formula, space group, system, theory, work function φ [eV]
PrIrIn5, No. 123, "(112)-oriented surface, 2 In termination above PrIrIn", r2SCAN, 4.15